Computed values

Compound, System, Theory, Remark, Result
gas-phase reaction WCl(NMe2)5 → W(NMe2)5 + Cl, -, a collision-limit estimate on PBE0-D3(BJ), not checked against measurements; the functionals disagree widely, log₁₀ of the upper-bound high-pressure-limit rate coefficient in s⁻¹ at 200 °C -20.7; log₁₀ of the upper-bound high-pressure-limit rate coefficient in s⁻¹ at 300 °C -14.1; log₁₀ of the upper-bound high-pressure-limit rate coefficient in s⁻¹ at 400 °C -9.5
"In-Ga-Zn oxide (amorphous, 3:1:1 metal atomic ratio)", "In atom (bonded to 6 O at 2.06 to 2.35 Å), defect-free, melt-quenched sample 2", HSE06 on r2SCAN geometries, "such values missed their lab check, which had only other elements; a learned potential made the glass", quadrupole coupling constant C_Q of ¹¹⁵In -272 MHz